Crystal, Case, Theory, Remark, Result
bare (110)-oriented NiAl surface, "ordered monolayer of the thiol C4H10S (R-SH → RS* + ½ H2, R = butyl), Γ = 4.33 molecules nm⁻², 1/cell", rev-vdW-DF2, -, number of gauche bonds in the tails 0 per cell; mean number of bonds to the surface 2 per molecule; bond length from the molecule's S to the surface's Ni 2.27 Å; bond length from the molecule's S to the surface's Al 2.35 Å
bare (10-10)-oriented AlN surface, "ordered monolayer of the sulfonic acid C12H26O3S (R-SO3H → RSO3* + H*, R = dodecyl, H* on a surface anion), Γ = 2.59 molecules nm⁻², 2/cell", rev-vdW-DF2, -, number of gauche bonds in the tails 0 per cell; mean number of bonds to the surface 2 per molecule; mean bond length from the molecule's O to the surface's Al 1.87 Å
pristine (111) facet of Ag, "ordered monolayer of the alkyne C12H5F17 (R-C≡CH → RCC* + ½ H2, R = 1H,1H,2H,2H-perfluorodecyl), Γ = 2.32 molecules nm⁻², 1/cell", rev-vdW-DF2, -, number of gauche bonds in the tails 0 per cell; mean number of bonds to the surface 3 per molecule; mean bond length from the molecule's C to the surface's Ag 2.29 Å
pristine (10-10) facet of Ru, "ordered monolayer of the thiol C12H26S (R-SH → RS* + ½ H2, R = dodecyl), Γ = 4.36 molecules nm⁻², 1/cell", rev-vdW-DF2, -, number of gauche bonds in the tails 0 per cell; mean number of bonds to the surface 2 per molecule; mean bond length from the molecule's S to the surface's Ru 2.35 Å
pristine (0001) surface of hexagonal La2O3, "ordered monolayer of the amine C10H6F17N (R-NH2 → RNH2*, R = 1H,1H,2H,2H-perfluorodecyl), Γ = 2.99 molecules nm⁻², 2/cell", rev-vdW-DF2, -, number of gauche bonds in the tails 1 per cell; mean number of bonds to the surface 1 per molecule; mean bond length from the molecule's N to the surface's La 2.75 Å
pristine (0001) facet of Re, "ordered monolayer of the amine C12H27N (R-NH2 → RNH2*, R = dodecyl), Γ = 4.36 molecules nm⁻², 2/cell", rev-vdW-DF2, -, number of gauche bonds in the tails 0 per cell; mean number of bonds to the surface 1 per molecule; mean bond length from the molecule's N to the surface's Re 2.30 Å
bare (10-10)-oriented GaN surface, "ordered monolayer of the sulfonic acid C12H26O3S (R-SO3H → RSO3* + H*, R = dodecyl, H* on a surface anion), Γ = 4.06 molecules nm⁻², 2/cell", rev-vdW-DF2, -, number of gauche bonds in the tails 0 per cell; mean number of bonds to the surface 1.5 per molecule; mean bond length from the molecule's O to the surface's Ga 1.97 Å
"bare tetragonal SrTiO3(001), SrO-ended", "ordered monolayer of the amine C10H6F17N (R-NH2 → RNH2*, R = 1H,1H,2H,2H-perfluorodecyl), Γ = 1.65 molecules nm⁻², 1/cell", rev-vdW-DF2, -, number of gauche bonds in the tails 1 per cell; mean number of bonds to the surface 2 per molecule; bond length from the molecule's N to the surface's Sr 2.72 Å; bond length from the molecule's F to the surface's Sr 2.98 Å
bare MgO(100), "ordered monolayer of the thiol C10H5F17S (R-SH → RS* + H*, R = 1H,1H,2H,2H-perfluorodecyl, H* on a surface anion), 3.79 molecules per nm², 2 per cell", rev-vdW-DF2, "protons moved, so the layer isn't quite the equation's product", number of gauche bonds in the tails 0 per cell; mean number of bonds to the surface 1 per molecule; mean bond length from the molecule's S to the surface's Mg 2.66 Å
pristine (111) facet of Ni, "ordered monolayer of the phosphonic acid C12H27O3P (R-PO(OH)2 → RPO3H* + ½ H2, R = dodecyl), Γ = 3.85 molecules nm⁻², 1/cell", rev-vdW-DF2, -, number of gauche bonds in the tails 0 per cell; mean number of bonds to the surface 2 per molecule; mean bond length from the molecule's O to the surface's Ni 1.96 Å
bare Pd(111), "ordered monolayer of the phosphonic acid C10H6F17O3P (R-PO(OH)2 → RPO3H* + ½ H2, R = 1H,1H,2H,2H-perfluorodecyl), 3.05 molecules per nm², 1 per cell", rev-vdW-DF2, r2SCAN+rVV10's magnetism here may be an artefact, number of gauche bonds in the tails 0 per cell; mean number of bonds to the surface 2 per molecule; mean bond length from the molecule's O to the surface's Pd 2.15 Å
pristine (111) facet of Au, "ordered monolayer of the phosphonic acid C11H26NO3P (R-PO(OH)2 → RPO3H* + ½ H2, R = 11-aminoundecyl), Γ = 3.92 molecules nm⁻², 2/cell", rev-vdW-DF2, without the herringbone reconstruction, number of gauche bonds in the tails 0 per cell; mean number of bonds to the surface 2 per molecule; mean bond length from the molecule's O to the surface's Au 2.29 Å
pristine (111) facet of Ir, "ordered monolayer of the alkyne C6H10 (R-C≡CH → RCC* + ½ H2, R = butyl), Γ = 4.49 molecules nm⁻², 2/cell", rev-vdW-DF2, -, number of gauche bonds in the tails 0 per cell; mean number of bonds to the surface 4.5 per molecule; mean bond length from the molecule's C to the surface's Ir 2.12 Å
bare Cu(110), "ordered monolayer of the phosphonic acid C18H39O3P (R-PO(OH)2 → RPO3H* + ½ H2, R = octadecyl), 4.46 molecules per nm², 2 per cell", rev-vdW-DF2, -, number of gauche bonds in the tails 0 per cell; mean number of bonds to the surface 2.5 per molecule; mean bond length from the molecule's O to the surface's Cu 2.02 Å
pristine (110) facet of W, "ordered monolayer of the phosphonic acid C11H26NO3P (R-PO(OH)2 → RPO3H* + ½ H2, R = 11-aminoundecyl), Γ = 4.04 molecules nm⁻², 2/cell", rev-vdW-DF2, -, number of gauche bonds in the tails 0 per cell; mean number of bonds to the surface 3 per molecule; mean bond length from the molecule's O to the surface's W 2.28 Å
bare (101) surface of anatase TiO2, "ordered monolayer of the phosphonic acid C6H6F9O3P (R-PO(OH)2 → RPO3H* + H*, R = 1H,1H,2H,2H-perfluorohexyl, H* on a surface anion), Γ = 3.45 molecules nm⁻², 2/cell", rev-vdW-DF2, -, number of gauche bonds in the tails 0 per cell; mean number of bonds to the surface 1.5 per molecule; mean bond length from the molecule's O to the surface's Ti 2.00 Å
pristine (0001) facet of Ti, "ordered monolayer of the phosphonic acid C10H6F17O3P (R-PO(OH)2 → RPO3H* + ½ H2, R = 1H,1H,2H,2H-perfluorodecyl), Γ = 2.69 molecules nm⁻², 1/cell", rev-vdW-DF2, "r2SCAN+rVV10's magnetism here may be an artefact; a packing that reacted further is lower, so the layer may not last; without spin, though the layer may be magnetic", number of gauche bonds in the tails 0 per cell; mean number of bonds to the surface 6 per molecule; mean bond length from the molecule's O to the surface's Ti 2.25 Å
bare Rh(111), "ordered monolayer of the thiol C6H5F9S (R-SH → RS* + ½ H2, R = 1H,1H,2H,2H-perfluorohexyl), 3.22 molecules per nm², 2 per cell", rev-vdW-DF2, -, number of gauche bonds in the tails 0 per cell; mean number of bonds to the surface 3 per molecule; mean bond length from the molecule's S to the surface's Rh 2.48 Å
bare (001)-oriented monoclinic ZrO2 surface, "ordered monolayer of the sulfonic acid C18H38O3S (R-SO3H → RSO3* + H*, R = octadecyl, H* on a surface anion), Γ = 2.48 molecules nm⁻², 2/cell", rev-vdW-DF2, includes a rearrangement of the surface, number of gauche bonds in the tails 0 per cell; mean number of bonds to the surface 2 per molecule; mean bond length from the molecule's O to the surface's Zr 2.23 Å
bare wurtzite ZnO(10-10), "ordered monolayer of the carboxylic acid C12H22O2 (R-COOH → RCOO* + H*, R = undec-10-enyl, H* on a surface anion), 2.98 molecules per nm², 1 per cell", rev-vdW-DF2, -, number of gauche bonds in the tails 0 per cell; mean number of bonds to the surface 2 per molecule; mean bond length from the molecule's O to the surface's Zn 2.01 Å